Simulation summary

Q: What does RPBE//rev-vdW-DF2 give for IrH(PF3)4* → Ir(PF3)4* + H* on Ir(111) precovered with 5.0 O/nm² (slab cell with a surface area of 1.61 nm²) (remark: any barrier to entering the layer is left out; the saddle is mainly another motion than the bond's breaking; the top lies below the separated reactants or products)?
A: The transition-state energy referenced to the vapour-phase reactant is 2.06 eV.

Q: What does optB88-vdW//rev-vdW-DF2 give for the loss of one H atom from adsorbed CH3CH2OH to the Ru(0001) surface, leaving CH3CHOH* and H*, at a CO precoverage of 9.8 per nm² (slab cell with a surface area of 1.02 nm²) (remark: the same calculation in rev-vdW-DF2 missed its lab check on clean surfaces' barriers; the barrier may be too high, as the path starts above the reactants' lowest state; any barrier to entering the layer is left out)?
A: The transition-state energy referenced to the vapour-phase reactant is 0.32 eV.

Q: What does rev-vdW-DF2 give for the surface reaction Ni(CH2CHCH2)2* → Ni(CH2CHCH2)(CH2CHCH)* + H* on nickel-terminated δ-Ni2Si(100) (axes b < a < c) precovered with 4.8 iodine atoms/nm² (slab cell with a surface area of 1.05 nm²) (remark: this method missed its lab check on clean surfaces' barriers)?
A: The transition-state energy referenced to the vapour-phase reactant is -0.21 eV.

Q: What does rev-vdW-DF2 give for the reaction Rh(CH2CHCH2)(CO)2* → Rh(CH2CHCH)(CO)2* + H* on Rh(211) precovered with 1.9 CH2CHCH2 per nm² (1.07 nm² cell) (remark: this method missed its lab check on clean surfaces' barriers)?
A: The transition-state energy referenced to the vapour-phase reactant is -3.24 eV and the ΔE_TS relative to the clean surface (gas-phase reference for both) is 0.68 eV.

Q: What does optB88-vdW//rev-vdW-DF2 give for HCl* → Cl* + H* on mixed Al/Rh-terminated RhAl(110), Cl-precovered at 6.9 per nm² (slab cell with a surface area of 1.01 nm²) (remark: the same calculation in rev-vdW-DF2 missed its lab check on clean surfaces' barriers; any barrier to entering the layer is left out)?
A: The transition-state energy referenced to the vapour-phase reactant is -0.08 eV.

Q: What does RPBE//rev-vdW-DF2 give for the reaction CoCp(CO)2* → Co(CO)2* + (Cp)* on Co/Si-terminated CoSi(100) precovered with 1.9 (Cp) per nm² (1.56 nm² cell) (remark: the barrier may be far too high, as the path may not begin at the reactant's lowest pose)?
A: The transition-state energy referenced to the vapour-phase reactant is 0.84 eV.

Q: What does RPBE//rev-vdW-DF2 give for the reaction Ni(tmeda)Cl2* → Ni(CH3N(CH2)CH2CH2N(CH3)CH3)Cl2* + H* on Ni/Si-terminated NiSi(111) precovered with 3.9 I per nm² (1.54 nm² cell, tmeda: tetramethylethylenediamine) (remark: the barrier may be too high, as the path starts above the reactants' lowest state; the barrier may be too low, as DFT didn't follow the whole path; any barrier to entering the layer is left out; may be bound too weakly, as this method favours another spin)?
A: The transition-state energy referenced to the vapour-phase reactant is 2.49 eV.

Task: estimate the r2SCAN+rVV10//rev-vdW-DF2 result for the loss of one H atom from adsorbed CH3OH to the Mo(110) surface, leaving CH2OH* and H*, at a PF3 precoverage of 3.6 per nm² (slab cell with a surface area of 1.12 nm²) (remark: the same calculation in rev-vdW-DF2 missed its lab check on clean surfaces' barriers; any barrier to entering the layer is left out).
Answer: transition-state energy referenced to the vapour-phase reactant -0.47 eV

Task: estimate the RPBE//rev-vdW-DF2 result for the reaction H2* → 2 H* on Al-terminated Al3Ti(110) precovered with 8.6 I per nm² (1.4 nm² cell) (remark: the layer has a lower arrangement that the search missed; the surface itself rearranges; counts from the reactant's rearranged layer; the top may be too high, as its layer is in a higher form than the reactant's; the search may have missed a lower arrangement of the layer; may include a further rebuilding of the surface; a lower path may have been missed; DFT didn't follow the whole path).
Answer: transition-state energy referenced to the vapour-phase reactant 1.68 eV

Task: estimate the rev-vdW-DF2 result for the elementary step SiH3CH3* → SiH2CH3* + H* on NiSi2(111) (Si termination) with CO pre-adsorbed at 7.8 per nm² (slab cell with a surface area of 1.15 nm²) (remark: this method missed its lab check on clean surfaces' barriers; the layer has a lower arrangement that the search missed; the surface itself rearranges; the layer is metastable).
Answer: transition-state energy referenced to the vapour-phase reactant 0.12 eV

Task: estimate the RPBE//rev-vdW-DF2 result for the reaction SiH3N(CH3)2* → N(CH3)2* + SiH3* on Si-terminated PtSi(011) (axes b < a < c) precovered with 5.1 F per nm² (slab cell with a surface area of 1.58 nm²) (remark: the surface itself rearranges; the layer rearranges into a higher form than its reference, and a lower one may exist; any barrier to entering the layer is left out).
Answer: transition-state energy referenced to the vapour-phase reactant 1.60 eV

Q: What does optB88-vdW//rev-vdW-DF2 give for the splitting of surface-bound SiH4 into adsorbed SiH3 and one hydrogen adatom on the silicon-terminated (112) face of tetragonal MoSi2 precovered with 9.7 fluorine atoms per square nanometer (slab cell with a surface area of 1.24 nm²) (remark: the same calculation in rev-vdW-DF2 missed its lab check on clean surfaces' barriers; the barrier may be too high, as the path starts above the reactants' lowest state; the surface itself rearranges; the layer rearranges into a higher form than its reference, and a lower one may exist; may include a further rebuilding of the surface)?
A: The transition-state energy referenced to the vapour-phase reactant is 0.67 eV and the ΔE_TS relative to the clean surface (gas-phase reference for both) is 0.40 eV.

Q: What does RPBE//rev-vdW-DF2 give for the reaction SiHCl3* → SiHCl2* + Cl* on Si-terminated TaSi2(10-12) precovered with 3.9 N(CH3)2 per nm² (1.53 nm² cell) (remark: the barrier may be too low, as DFT didn't follow the whole path)?
A: The transition-state energy referenced to the vapour-phase reactant is 1.95 eV.

Task: estimate the r2SCAN+rVV10//rev-vdW-DF2 result for the reaction NiCp(NO)* → Ni(NO)* + (Cp)* on Al/Ni-terminated NiAl(110) precovered with 10.7 H per nm² (0.94 nm² cell) (remark: the same calculation in rev-vdW-DF2 missed its lab check on clean surfaces' barriers; the barrier may be too high, as the path starts above the reactants' lowest state; the saddle has no imaginary mode on a rigid slab; the layer rearranges into a higher form than its reference, and a lower one may exist).
Answer: transition-state energy referenced to the vapour-phase reactant 1.50 eV

Q: What does rev-vdW-DF2 give for the reaction Cu(P(CH3)3)(Cp)* → Cu(Cp)* + P(CH3)3* on Al/Cu-terminated θ-CuAl2(101) (remark: this method missed its lab check)?
A: The transition-state energy referenced to the vapour-phase reactant is -1.15 eV.

Q: What does RPBE//rev-vdW-DF2 give for the reaction Co(iPr-dad)2* → Co(CH3CH(CH3)NCHCNCH(CH3)CH3)(iPr-dad)* + H* on Si-terminated CoSi2(111) precovered with 2.0 N(CH3)2 per nm² (1.49 nm² cell, iPr-dad: 1,4-diisopropyl-1,4-diazabutadiene) (remark: the barrier may be too high, as the path starts above the reactants' lowest state; any barrier to entering the layer is left out)?
A: The transition-state energy referenced to the vapour-phase reactant is 2.49 eV.